DFT results

With DFT-PBEsol, we obtain for delafossite RhPdO₂ a cell volume per atom of 12 Å^3/atom.